First-principles data

A (110) slab of Y2IrNi (Amm2, orthorhombic) (8.4 Å slab) was studied in HSE, where its calculated bandgap energy equals 0.0 eV. Within HSE12s, a (001) slab of RbNaCdO2 (C2/c, monoclinic) (4.8 Å slab) is found to have an ionization potential of 3.5 eV. Within HISS, a (11-20) slab of In2AlN3 (P-3m1, trigonal) (9.4 Å slab) is found to have an ionization potential of 5.2 eV. Tl2LiMnH6 (P-3m1, trigonal) was studied in MACE-MPA-0 (machine-learned potential), where its formation energy from the elements equals 0.0 eV/atom.